Computed values

formula & symmetry & case & theory & remark & result \\
\hline
a shorted capacitor of wurtzite AlN (0001) between Ti-ended TiN(111) electrodes & - & 8 cation planes thick, rock-salt TiN strained to fit the film, abrupt single-domain model, with 1/3 N added for each outermost cation at its top interface & r²SCAN+rVV10 & not checked against measurements; such voltages were far off in lab checks, mostly with the wrong sign & built-in voltage (top electron barrier minus bottom, at zero displacement field) 0.68 V \\
the aqueous cleavage of the Si-N bond of SiF2-NH in the ring SiF2NH(SiH2NH) (a cluster model of silicon nitride) by H3PO4 & - & 3 further explicit waters, etchant at 1 mol/L, associative path & PBE0-D3(BJ)/SMD//B3LYP-D4 & this method missed its lab check; the change with temperature is unreliable; ωB97M-V's Si-N barriers are far below those from measured etch rates & log10 of the Eyring rate per bond in s⁻¹ (80 °C, 1 mol/L of etchant) 6.7; log10 of the Eyring rate per bond in s⁻¹ (160 °C, 1 mol/L of etchant) 6.4 \\
Ge & - & $\mathrm{Mn_{Ge}}$, neutral charge state, spin moment 3 μ$_{B}$, defect density 1×10²⁰ cm⁻³ & r²SCAN + T-matrix and Boltzmann transport & this method missed its lab check; leaves out scattering by the defect's spin or reorientation & lattice thermal conductivity at 300 K (with only the defect's mass change) 59.2 W/(m K); lattice thermal conductivity at 300 K (with only the defect's force-constant change) 29.0 W/(m K) \\
gas-phase dissociative ionization e⁻ + W(CO)5(NMe3) → W(CO)5 + NMe3⁺ + 2 e⁻ & - & - & ωB97M-V//ωB97X-D3(BJ) & not checked against measurements & thermochemical threshold energy at 0 K 9.27 eV \\
surface reaction C$_{2}$H$_{5}$(a) → C$_{2}$H$_{4}$(a) + H(a) on the Si termination of HfSi(210) (unit cell axes b < c < a) & - & - & harmonic transition-state theory on RPBE//rev-vdW-DF2 & - & log10 of the forward rate constant in s⁻¹ (200 °C) 8.6; log10 of the forward rate constant in s⁻¹ (300 °C) 9.4; log10 of the forward rate constant in s⁻¹ (400 °C) 10.0; log10 of the backward rate constant in s⁻¹ (300 °C, per site at unit coverages) 9.8 \\
amorphous Ta$_{2}$O$_{5}$ bearing 4.7 OH groups per square nanometer & - & Cl atom (bonded to Ta of the surface; accepting an H bond from O) of reacted HCl (split into Cl (on Ta) and H (on O)), adsorbate coverage of 0.79 per nm² & HSE06 ΔSCF on r²SCAN+rVV10 geometries & its lab check passed, but had no case like this; one small patch, and a learned potential made the glass; the surface is metastable, as it has a lower form; other products may be lower & core-level Cl 2p3/2 binding energy (from the vacuum level of the adsorbate-free surface, calibrated to one measured line) 202.91 eV \\
clean anatase TiO$_{2}$(101) surface & - & ordered monolayer of C6H6O (R-OH → RO* + H*, R = phenyl, H* on a surface anion), coverage 5.17 molecules nm⁻², 2 per surface cell & rev-vdW-DF2 & this kind of calculation missed its lab check; such changes were mostly too negative & change in work function on coating (the step in the vacuum level, with no band bending) -1.68 eV \\
polar orthorhombic HfO$_{2}$ & Pca2$_{1}$ & $\mathrm{Y_{Hf}}$–$\mathrm{Y_{Hf}}$ complex, charge -1, spin 1/2, about C1 symmetry, nucleus: Hf with 7 O at 2.05 to 2.21 Å, 2.12 Å from the atom with the most spin & r²SCAN on HSE06 geometries & this charge is never the stable one; the electron may be partly the host's own; the isotropic part lacks core polarization & isotropic ¹⁷⁷Hf hyperfine coupling a -18.0 MHz; axial ¹⁷⁷Hf hyperfine coupling b (A∥ = a + 2b) -0.59 MHz \\
the aqueous cleavage of the Al-O bond of Al(OH)2(H2O)-OSi(OH)3 (a cluster model of a silicate of Al) by HF2⁻ & - & 3 further explicit waters, etchant at 1 mol/L, a path on which the metal first binds the new group & ωB97M-V/SMD//B3LYP-D4 & this method missed its lab check; includes the metal's uptake of water; the metal may hold too few waters; forms with a further bridge, which can be much lower, were left out & Gibbs energy of the reactant complex relative to the separated reactants (25 °C) -23.0 kJ/mol \\
V_O near the SiO$_{2}$/polar-face 4H-SiC interface (model 3) & - & 1.9 Å into the amorphous SiO2 from interface 1, the Si face, (0001), of 4H-SiC against SiO2, total charge 0, reaction: Si-Si + H2 → Si-H + H-Si & r²SCAN+rVV10 & one path at one site in one model; the reactants have a lower arrangement; not checked against measurements & forward barrier 1.73 eV; reaction energy (final less initial state) -0.86 eV \\
the aqueous cleavage of the Si-Si bond of Si(OH)3-SiH2PH2 (a cluster model of phosphorus-doped silicon) by HF2⁻ & - & 3 further explicit waters, etchant at 1 mol/L, associative path & ωB97M-V/SMD//B3LYP-D4 & this method missed its lab check; in ωB97M-V/SMD it lies below a neighboring minimum, so is no barrier from that side & Gibbs energy of the third transition state relative to the separated reactants (H transfer, 25 °C) 29.8 kJ/mol \\
the reaction Si3H8* → SiH3SiH2* + SiH3* on Co/Si-terminated CoSi(100) precovered with 3.4 CH2CHCH2 per nm² & - & 1.17 nm² cell & RPBE//rev-vdW-DF2 & the layer rearranges into a higher form than its reference, and a lower one may exist; it may split as it lands; the barrier may be far too high, as the path may not begin at the reactant's lowest pose; a lower path, on which other bonds change too, may exist; the reactant is unbound in this method, so this means little & activation barrier from the adsorbed reactant 2.37 eV \\